First-principles data

r²SCAN+rVV10 predicts that LaCeGeI2 in No. 156 has an average QTAIM charge of La of 1.64 e, an average QTAIM charge of Ce of 1.61 e, an average QTAIM charge of Ge of -1.89 e and an average QTAIM charge of I of -0.68 e. r²SCAN+U predicts that Sr5Co3F19 in No. 9 has an average QTAIM charge of Sr of 1.75 e, an average QTAIM charge of Co of 1.99 e and an average QTAIM charge of F of -0.77 e. r2SCAN predicts that Cr2FeNi in No. 35 has an average QTAIM charge of Cr of 0.18 e, an average QTAIM charge of Fe of 0.04 e and an average QTAIM charge of Ni of -0.41 e. r2SCAN predicts that CaLa2Au2 in No. 127 has an average QTAIM charge of Ca of 0.98 e. r²SCAN+rVV10 predicts that Tl2UPu2Se6 in No. 12 has an average QTAIM charge of Tl of 0.58 e, an average QTAIM charge of U of 1.97 e, an average QTAIM charge of Pu of 1.72 e and an average QTAIM charge of Se of -1.09 e. r²SCAN+rVV10 gives Na2Sc2UTe6 in No. 12 an average QTAIM charge of Na of 0.85 e, an average QTAIM charge of Sc of 1.71 e, an average QTAIM charge of U of 1.79 e and an average QTAIM charge of Te of -1.15 e.